Calculated properties

r2SCAN with the RPA's correction run on orthorhombic Rh2CaB2 (Fddd, #70), neutral Ca monovacancy (VCa) finished: energy of a vacancy of Ca with the RPA's correction = 3.61 eV